Computed values

compound & symmetry & theory & number of 3p electrons per silicon atom in filled states & normalized first moment of the occupied Si 3p projected density of states about EF [eV] \\
\hline
Hf2ZrCo4Si4 (hafnium zirconium cobalt silicide) & Immm & r2SCAN & 3.0 & -3.76 \\